When [AlBr(N(CH3)2)2] adsorbed on Al3Ti(110) terminated by a layer of Al atoms is calculated with detailed balance with unit sticking on RPBE//rev-vdW-DF2 (remark: the same calculation in rev-vdW-DF2 missed its lab check on binding energies), the log10 of the desorption rate constant in s⁻¹ at 200 °C is 6.6, the log10 of the desorption rate constant in s⁻¹ at 300 °C is 8.9 and the log10 of the desorption rate constant in s⁻¹ at 400 °C is 10.5.

We ran r2SCAN on r2SCAN+rVV10 geometries on La in place of Hf paired with a vacancy of O at the 180° domain wall on (010) in polar orthorhombic (Pca21) HfO2 (with the tetragonal pattern reversed and the polar layers in register, which is locally Pbca, charge +1, defect at (0, 0, 0) and (-0.25, -0.25, -0.25) of the non-polar parent's cell, 3-fold O site, one defect per 53 Å² of wall, wall moving with oxygen crossing the cation plane) (remark: not checked against measurements; the defect changes its form as the wall passes; a layer can be half reversed, so the wall's places are only nominal; uncorrected for its images' field, which can attract the wall) and found that its energy barrier for the DW to step through the point defect, easy direction of motion is 0.733 eV, its migration barrier for the domain-wall step through the defect, harder direction is 1.893 eV, its overall activation energy for the domain wall to cross the defect, easier direction is 0.980 eV and its overall energy barrier for the domain wall to pass the defect, harder direction is 2.100 eV.

We ran r2SCAN+rVV10//rev-vdW-DF2 on Ir(211) with adsorbed cyclo-C(C)CHCHCHCH (remark: the same calculation in rev-vdW-DF2 missed its lab check) and found that its ΔE_form (ref. CH4(g) and H2(g)) is 5.51 eV.

We ran LAK on r2SCAN geometries on a Zn atom (neighbours O at 1.89, 2.00, 2.01 and 2.02 Å; nearest metal Zn at 2.82 Å; 2.85 Å from the defect) at interstitial H (charge 0; as H on metal; nearest metals Zn at 1.7 Å, Zn at 1.7 Å, Zn at 2.5 Å, Zn at 2.9 Å and Zn at 3.0 Å) in amorphous In-Zn oxide (In:Zn = 1:5) (remark: a learned potential made the glass; the structure isn't a minimum in HSE06; the isotropic part lacks core polarization; this form is never the stable one in HSE06) and found that its Fermi contact term a_iso for ⁶⁷Zn is -9.0 MHz, its smallest-magnitude principal component of the zinc-67 hyperfine interaction is -8.4 MHz, its zinc-67 principal hyperfine parameter A of intermediate magnitude is -8.9 MHz and its principal ⁶⁷Zn hyperfine coupling constant of largest magnitude is -9.7 MHz.

When an O atom (bonded to C, and to Ti of the surface; O-C 1.17 Å, O-surface Ti 2.46 Å; one of 3 alike) of intact adsorbed Mo(CO)6 on bare (100) face of TiN (adsorbed at a surface density of 0.86 × 10¹⁴ per cm²) is calculated with r2SCAN ΔSCF on r2SCAN+rVV10 geometries (remark: not checked against measurements), the O 1s binding energy plus the adsorbate-free surface's work function, minus the 1s binding energy of O bonded to C in gaseous hexacarbonylmolybdenum is -3.67 eV, the initial-state part of the O 1s shift (relative to O bonded to C in gaseous hexacarbonylmolybdenum, after adding the adsorbate-free surface's work function) is -1.22 eV and the final-state (screening) part of the O 1s shift (relative to O bonded to C in gaseous hexacarbonylmolybdenum, after adding the adsorbate-free surface's work function) is -2.45 eV.

We ran r²SCAN on a Zn atom (bonded to 4 O and 1 H; to 4 O without the defect; 1.74 Å from the defect) at an O vacancy holding two H (charge 0; as two H on metals; the missing O was bonded to 4 In; nearest metals In at 2.3 Å, In at 2.6 Å, In at 2.6 Å, In at 2.8 Å and Zn at 3.0 Å) in amorphous In-Zn mixed oxide with a molar In-to-Zn ratio of 1:2 (remark: not checked against measurements; a learned potential made the glass; with the core hole its sign may differ) and found that its initial-state Zn 1s core-level binding energy shift relative to the Zn average in the defect-free film is 0.34 eV and its defect-induced initial-state shift in the Zn 1s binding energy of the same atom is -0.12 eV.

When the bimolecular gas-phase abstraction step H + MoF5 → MoF4 + HF is calculated with PW6B95-D3(BJ)//ωB97X-D3(BJ) (remark: the same calculation in ωB97M-V missed its lab check on transition metals' reaction enthalpies), the 298 K reaction enthalpy is -176.1 kJ/mol.

When antipolar orthorhombic (Pbca) HfO2 doped with 3.12 cat.% Te (0 GPa, Hf31TeO64 quasirandom supercell, single configuration) is calculated with r2SCAN+rVV10 (remark: not checked against measurements), the pseudocubic short-axis length is 5.001 Å, the intermediate edge length of the pseudocubic cell is 5.057 Å and the long-axis lattice parameter of the pseudocubic cell is 5.228 Å.